Simulation summary

* hexagonal Hf₃Zr₃CoSb₂ (P-62m): HSE03+SOC density of states within about 0.2 eV of the Fermi level 0.556 states/eV per atom
* tetragonal LuRh₂Ni (P4/mmm): r2SCAN density of states within about 0.2 eV of the Fermi level 1.119 states/eV per atom, mean Fermi velocity 3.306 10⁵ m/s
* tetragonal La₃SnO₂ (I4/mmm): SCAN density of states within about 0.2 eV of the Fermi level 0.364 states/eV per atom
* orthorhombic TaWNiAl₅ (Pmm2): HSE06 density of states within about 0.2 eV of the Fermi level 0.330 states/eV per atom, shear modulus (Hill average) 92.36 GPa, Young's modulus (Hill average) 232.1 GPa, Poisson's ratio (Hill average) 0.256, longitudinal speed of sound in a polycrystal 5.978 km/s, transverse speed of sound in a polycrystal 3.422 km/s
* tetragonal NbAg₅ (P4/mmm): TM density of states within about 0.2 eV of the Fermi level 0.594 states/eV per atom
* orthorhombic ScCo₂Ga (Cmcm): HSE12s density of states within about 0.2 eV of the Fermi level 0.323 states/eV per atom, spin polarisation near the Fermi level 15.20 %, largest spin moment on one atom 1.803 μB
* monoclinic Ag₃Bi₂ (C2/m): vdW-DF3-opt2 density of states within about 0.2 eV of the Fermi level 0.382 states/eV per atom
* monoclinic HfMo₃N₄ (C2/m), -3% uniaxial strain along [001]: vdW-DF-cx density of states within about 0.2 eV of the Fermi level 0.353 states/eV per atom
* orthorhombic TaWMo₄CuIr (Pmm2), +3% biaxial strain in the (010) plane, other dimensions held: PBEsol (remark: doubtful: the average over energy may be far from the value at the Fermi level itself, and can even change the other way) density of states within about 0.2 eV of the Fermi level 1.192 states/eV per atom
* SrAl2 (P6/mmm): PBEsol density of states within about 0.2 eV of the Fermi level 0.538 states/eV per atom, mean Fermi velocity 6.272 10⁵ m/s, shear modulus (Hill average) 26.87 GPa, Young's modulus (Hill average) 64.18 GPa, elastic constant C11 119.2 GPa, elastic constant C12 22.27 GPa
* TaRu2 (P6422): rev-vdW-DF2 density of states within about 0.2 eV of the Fermi level 1.220 states/eV per atom
* cubic Ru₇Al (Fm-3m), +6.75% shear strain between [110] and [001]: PBEsol (remark: doubtful) density of states within about 0.2 eV of the Fermi level 1.113 states/eV per atom, energy relative to the unstrained cell 35.85 meV/atom